Simulation summary

crystal & system & functional & remark & result \\
\hline
a-InGaZnO4 (cooling rate 3 K/ps) & Zn atom (neighbours O at 1.88, 1.91, 2.08 and 2.39 Å; nearest metal Zn at 3.08 Å; 2.67 Å from the defect) at interstitial H (charge +1; as a hydroxyl; nearest metals Zn at 2.6 Å, Ga at 2.6 Å, Zn at 2.7 Å, In at 2.8 Å and In at 3.2 Å) & DFT-r2SCAN & not checked against measurements; a learned potential made the glass; includes a lasting rearrangement of the glass; without the cell's charged background, about 0.2 eV higher per unit of positive charge; with the core hole its sign may differ & ΔE_B(Zn 1s, initial state) with respect to the pristine-film Zn average 0.74 eV; initial-state Zn 1s core-level shift (CLS) from the same atom's binding energy in the pristine structure 0.46 eV \\
chlorinated α-Al2O3(0001), with 5.1 terminal Cl and 5.1 bridging OH per nm² & band of the bend of OH bonded to three Al (the higher in wavenumber of 2 such; 7 modes per cell), 1.4 nm² per periodic cell & DFT-PBEsol & not checked against measurements & out-of-plane IR intensity per cell 130 km/mol \\